compound & system & theory & remark & result \\
\hline
bare Ru(0001) & reaction Hf(OtBu)4 → C16H35HfO4* + H* (by C-H scission; Hf(OtBu)4 = tetrakis(tert-butoxo)hafnium) at a full inhibitor layer of trimethoxy(propyl)silane (bound by Si(nPr)(OMe)3 → SiC6H15O3* + ½ H2; 1.9 per nm²), 1.57 nm² cell, gas at 10 Pa & transition-state theory on rev-vdW-DF2//r2SCAN+rVV10 & not checked against measurements; an unconfirmed saddle; the inhibitors move aside, over an unknown barrier; with estimated vibrations & Arrhenius activation energy of the reaction from the adsorbed state (250 °C) 1.29 eV; log10 of the rate constant of the reaction from the adsorbed state in s⁻¹ (250 °C) -1.1; log10 of the reverse rate constant in s⁻¹ (250 °C) 7.2; log10 of the reaction probability per collision (250 °C) -15.1 \\
bare W(110) surface & reaction Hf(MeCp)2Me(OMe) → C14H19HfO* + H* (by C-H scission; Hf(MeCp)2Me(OMe) = methoxo(methyl)bis(methylcyclopentadienyl)hafnium) at a full inhibitor layer of butanal (bound by butanal → C4H7O* + ½ H2; 4.0 per nm²), surface cell area 1.48 nm², p = 10 Pa & transition-state theory on optB88-vdW//r2SCAN+rVV10 & not checked against measurements; with estimated vibrations & Arrhenius activation energy of the reaction from the adsorbed state (250 °C) 1.76 eV; log10 of the rate constant of the reaction from the adsorbed state in s⁻¹ (250 °C) -6.3; log10 of the reaction probability per collision (250 °C) -17.0 \\
amorphous TiO2 with 4.1 OH per nm² & reaction O-[C3H9Si]* + Hf(NMe2)4 → O-Hf(NMe2)3* + [C3H9Si]NMe2 (Hf(NMe2)4 = tetrakis(dimethylamido)hafnium) at a full inhibitor layer of (dimethylamino)trimethylsilane (bound by SiMe3(NMe2) + H* → SiC3H9* + C2H7N; 3.4 per nm²), 1.46 nm² cell, gas at 10 Pa & transition-state theory on optB88-vdW//r2SCAN+rVV10 & not checked against measurements; from a constrained structure, not a true saddle; one patch of a glass that a learned potential made; with estimated vibrations & Arrhenius activation energy of the reaction from the adsorbed state (250 °C) 1.47 eV; log10 of the rate constant of the reaction from the adsorbed state in s⁻¹ (250 °C) -4.9; log10 of the reverse rate constant in s⁻¹ (250 °C) 2.2; log10 of the reaction probability per collision (250 °C) -16.6 \\
amorphous Si$_3$N$_4$ at coverages of 4.3 NH$_2$/nm² and 4.3 NH/nm² after conversion of one N-H* site to N-WF$_5$* by WF$_6$ with release of HF & reaction WF5* + H2 → WHF4* + HF, surface cell area 1.16 nm², p = 10 Pa & transition-state theory on HSE06-D3(BJ)//r2SCAN+rVV10 & not checked against measurements; its edge-sharing tetrahedra may be unusually reactive; one patch of a glass that a learned potential made; the precursor's own reaction is doubtful; the products lie above the transition state; the slab has a lower form & Arrhenius activation energy of the reaction from the adsorbed state (250 °C) 0.99 eV; log10 of the rate constant of the reaction from the adsorbed state in s⁻¹ (250 °C) 0.3; log10 of the reaction probability per collision (250 °C) -12.9 \\
methylated amorphous SiO2 (a model of SiOCH), with 2.8 Si-CH3 and 1.4 OH per nm², carrying the product of O-H* + Ru(PhEt)(Et-chd) → O-Ru(PhEt)(Et-chd·H)* & reaction Ru(PhEt)(Et-chd·H)* + H2 → Ru(Et-chd·H)(H2)* + PhEt (with further changes of bonds), surface cell area 1.45 nm², p = 10 Pa & transition-state theory on rev-vdW-DF2//r2SCAN+rVV10 & not checked against measurements; a lower path may exist; a structure isn't fully relaxed; an unconfirmed saddle; one patch of a glass that a learned potential made; the saddle may be that of another motion; the slab may have a lower form; with estimated vibrations & Arrhenius activation energy of the reaction from the adsorbed state (250 °C) 1.21 eV; log10 of the rate constant of the reaction from the adsorbed state in s⁻¹ (250 °C) -2.0; log10 of the reaction probability per collision (250 °C) -14.0 \\
bare Cu(111) & reaction EtI → I* + C2H5* (EtI = iodoethane), 0.88 nm² cell, gas at 10 Pa & transition-state theory on rev-vdW-DF2//r2SCAN+rVV10 & this method missed its lab check on sticking probabilities & Arrhenius activation energy of the reaction from the adsorbed state (250 °C) 0.30 eV; log10 of the rate constant of the reaction from the adsorbed state in s⁻¹ (250 °C) 10.9; log10 of the reverse rate constant in s⁻¹ (250 °C) 4.6; log10 of the forward rate per site in s⁻¹, ignoring the reverse reaction (250 °C) 4.1 \\
a-MoO$_3$ with 4.1 OH/nm² (Mo native oxide model) & reaction O-H* + HfCl4 → O-HfCl3* + HCl at a full inhibitor layer of (dimethylamino)trimethylsilane (bound by SiMe3(NMe2) + H* → SiC3H9* + C2H7N; 2.7 per nm²), less one molecule per cell,, surface cell area 1.46 nm², p = 10 Pa & transition-state theory on ωB97M-V//r2SCAN+rVV10 & not checked against measurements; a surface atom is drawn up, over an unknown barrier; an unconfirmed saddle; one patch of a glass that a learned potential made; with estimated vibrations & Arrhenius activation energy of the reaction from the adsorbed state (250 °C) 0.75 eV; log10 of the rate constant of the reaction from the adsorbed state in s⁻¹ (250 °C) 5.9; log10 of the reaction probability per collision (250 °C) -0.3 \\
a-HfO$_2$ (6.7 OH/nm²) & reaction O-H* + Hf(NMe2)4 → O-Hf(NMe2)3* + HNMe2 (Hf(NMe2)4 = tetrakis(dimethylamido)hafnium) at a full inhibitor layer of (diethylamino)trimethylsilane (bound by SiMe3(NEt2) + H* → SiC3H9* + C4H11N; 2.5 per nm²), surface cell area 1.19 nm², p = 10 Pa & transition-state theory on ωB97M-V//r2SCAN+rVV10 & not checked against measurements; one patch of a glass that a learned potential made; the top may be a constrained point on the way into the layer; with estimated vibrations & Arrhenius activation energy of the reaction from the adsorbed state (250 °C) 1.62 eV; log10 of the rate constant of the reaction from the adsorbed state in s⁻¹ (250 °C) -5.7; log10 of the reaction probability per collision (250 °C) -16.1 \\